Calculated properties

Calculations on BaPt5 (P6/mmm) (r2SCAN structure) with r²SCAN with spin–orbit coupling yield a ballistic-limit conductance per cross-sectional area, current crossing the (0001) plane of 0.500 ×10¹⁵ S/m², a ballistic-limit conductance per cross-sectional area, current crossing the (10-10) plane of 0.373 ×10¹⁵ S/m², a ballistic-limit conductance per cross-sectional area, current crossing the (11-20) plane of 0.378 ×10¹⁵ S/m² and a ballistic-limit conductance per cross-sectional area, current crossing the (10-11) plane of 0.486 ×10¹⁵ S/m².
Calculations on Y-substituted polar orthorhombic ZrO2 with Y on 6.25% of cation sites and 1.56% of the O sites vacant to compensate it ((111) film at -1% biaxial strain, one quasi-random Zr30Y2O63 cell, uniform polarization reversal with oxygen crossing the cation planes, through Pbcm) with r²SCAN+rVV10 yield a V/N_cation at the transition state of 33.30 Å^3 and a calculated bandgap energy (at the transition state) of 3.63 eV.
With DD-PBE0 on r²SCAN geometries, we obtain for an extra Mo atom in organosilicate glass (SiCOH) with CH2 as a quarter of its bridges (charge +1, Fermi level at mid-gap, mean over cells' lowest sites) (remark: not checked against measurements; the glass is a bond-switching model) an E_sol (ref. free Mo atom) of -0.98 eV.
With r²SCAN+rVV10//rev-vdW-DF2, we obtain for the rhodium (111) surface with adsorbed AlF (1.01 nm² cell) (remark: not checked against measurements; the slab's lower magnetic state isn't used) an average E_ads at 1.0 adsorbates/nm², negative for exothermic adsorption of -3.70 eV, an average E_ads at 7.9 adsorbates/nm², negative for exothermic adsorption of -4.21 eV, an average E_ads at 8.9 adsorbates/nm², negative for exothermic adsorption of -4.14 eV, an average E_ads at 11.9 adsorbates/nm², negative for exothermic adsorption of -4.08 eV, an average E_ads at 13.9 adsorbates/nm², negative for exothermic adsorption of -3.86 eV and an average E_ads at 14.9 adsorbates/nm², negative for exothermic adsorption of -3.69 eV.
With HSE06 on r²SCAN geometries, we obtain for an O atom (bonded to 2 Ga and 1 Zn; 3.08 Å from the defect) at interstitial H (charge +1; as a hydroxyl; nearest metals Ga at 2.3 Å, Zn at 2.7 Å, In at 2.7 Å, Ga at 2.9 Å and In at 2.9 Å) in a-In–Ga–Zn–O with cation ratio In:Ga:Zn = 1:3:2 (remark: such values missed their lab check; a learned potential made the glass) a NQCC C_Q for ¹⁷O of 5.48 MHz.
Calculations on a Zn atom (bonded to 4 O at 1.94 to 2.02 Å) in InGaZnO4 (amorphous) (defect-free, quenched sample 7) with HSE06 on r²SCAN geometries (remark: such values missed their lab check; a learned potential made the glass) yield a nuclear quadrupole coupling constant C_Q of ⁶⁷Zn of -11.3 MHz.
Calculations on Cu substituting for Ti (Cu_Ti) in anatase (TiO2) (charge +1, spin 2, about Cs symmetry) with r²SCAN on HSE06 geometries (remark: a lower, rearranged state exists) yield a net unpaired spin on all copper atoms combined of 1.02 electrons, a net unpaired spin on all oxygen atoms combined of 3.04 electrons and a net unpaired spin on all titanium atoms combined of -0.07 electrons.
Calculations on (0001)-oriented wurtzite Al0.67Sc0.33N between short-circuited titanium-terminated TiN(111) electrodes (8 cation planes thick, ordered alloy with zigzag chains of the rarer cation, rock-salt TiN strained to fit the film, single domain, with 1/3 N added for each outermost cation at its top interface, polarized away from the top interface, at the interface that the polarization points away from) with r²SCAN+rVV10 (remark: not checked against measurements; the electrode is strained by up to 5.6%; an interface reacted) yield a 2D density of Sc(film)···Ti(electrode) close contacts of 14.5 per nm², a smallest interatomic separation between film-side Sc and electrode-side Ti of 2.94 Å and an average length of interfacial contacts between Sc atoms of the film and Ti atoms of the electrode of 3.26 Å.
With r²SCAN+rVV10, we obtain for a Si atom (in C3H9Si; bonded to 3 C, and to 3 Mo of the surface) of reacted SiMe3Cl (split into C3H9Si (on Mo) and Cl (on Mo)) on clean Mo(110) (coverage 0.89 per nm²) (remark: other products may be lower) a shortest Si–C bond length of 1.89 Å, a length of the longest silicon–carbon bond of 1.92 Å, a shortest adsorbate–surface Si–Mo distance of 2.64 Å, a length of the longest bond from silicon to surface molybdenum of 2.75 Å and a vertical offset Δz from the highest non-H atom of the pre-adsorption surface of 2.2 Å.
Calculations on the loss of one Br atom from adsorbed CH3Br to the N/Ti-terminated TiN(100) surface, leaving CH3* and Br* with harmonic transition-state theory on r²SCAN+rVV10//rev-vdW-DF2 (remark: the same calculation in rev-vdW-DF2 missed its lab check on barriers) yield a log10(kf/s⁻¹) at 200 °C of 12.6, a log10(kf/s⁻¹) at 300 °C of 12.8, a log10(kf/s⁻¹) at 400 °C of 12.9, a log₁₀(k_−1/s⁻¹), reverse step, per site with θ = 1 for each reacting adsorbate, T = 300 °C of -4.2 and a log10 of the reactive sticking coefficient at 300 °C of 0.0.
Calculations on the surface reaction COOH_ads → CO2_ads + H_ads on Ru(0001) with 11.8 × 10¹⁴ cm⁻² of preadsorbed O (1.02 nm² cell) with optB88-vdW//rev-vdW-DF2 (remark: the same calculation in rev-vdW-DF2 missed its lab check on clean surfaces' barriers; it binds differently on the clean surface) yield a ΔETS relative to the clean surface (gas-phase reference for both) of 1.24 eV.
Calculations on the 99 O atoms in a-In–Ga–Zn–O with cation ratio In:Ga:Zn = 2:1:1 (defect-free, quenched sample 1) with HSE06 on r²SCAN geometries (remark: such values missed their lab check; a learned potential made the glass) yield a site-averaged absolute value of C_Q for ¹⁷O (all O sites) of 3.74 MHz, a magnitude of the ¹⁷O quadrupole coupling constant C_Q averaged over the 51 atoms with 3 metal nearest neighbors of 4.68 MHz and a magnitude of the ¹⁷O quadrupole coupling constant C_Q averaged over the 48 atoms with 4 metal nearest neighbors of 2.75 MHz.
With transition-state theory with Eckart tunneling on ωB97M-V//ωB97X-D3(BJ), we obtain for the vapor-phase conversion of Rh(CH2CHCH2)(CO)2 and SiH2Cl2 into RhCl(CO)2 and SiH2ClCH2CHCH2 by exchange of ligands (remark: not checked against measurements) a common logarithm of the high-pressure limiting rate coefficient in cm³ molecule⁻¹ s⁻¹ at 100 °C of -29.1, a common logarithm of the high-pressure limiting rate coefficient in cm³ molecule⁻¹ s⁻¹ at 200 °C of -26.2, a common logarithm of the high-pressure limiting rate coefficient in cm³ molecule⁻¹ s⁻¹ at 300 °C of -24.4 and a common logarithm of the high-pressure limiting rate coefficient in cm³ molecule⁻¹ s⁻¹ at 400 °C of -23.0.
Calculations on a Ge dangling bond (backed by three O) with added H near the interface of nitrided GeO2 on Ge(001) (5.1 Å into the amorphous GeO2 from interface 1) with HISS (remark: one site in one model; shallow levels aren't counted; a lower structure may be missing) yield a most stable charge state over the full Ge bandgap of 0.00 e.
With DFT (PBEsol), we obtain for an ordered alloy with arsenic at a site fraction x = 1/16 on the silicon sublattice of Si (Fd-3m) (neutral Si15As cell of symmetry F-43m, in shear on (111) along [11-2], other stresses relaxed) (remark: not checked against measurements; earlier instabilities weren't tested) a τ_ideal (true shear stress, first peak) of 5.97 GPa, an engineering shear strain at peak shear stress of 31.5 % and a change in ideal shear strength relative to the pure host of -10.9 %.
With HSE06+D3(BJ), we obtain for a dangling bond on twofold Hf-coordinated O with H added near the interface between amorphous HfO2 and a WSe2 monolayer (1.1 Å into the amorphous HfO2 from interface 1) (remark: one site in one model; a lower structure may be missing; not checked against measurements) a passivation reaction energy (negative if exothermic) exchanging atoms with H2 molecules (Fermi level at mid-gap of monolayer WSe2) of -0.81 eV.